Calculated properties

crystal & space group & method & remark & highest-frequency Γ mode without LO–TO splitting [cm^-1] \\
\hline
SnSi3 & Imm2 & GGA-PBEsol & without LO-TO splitting & 461 \\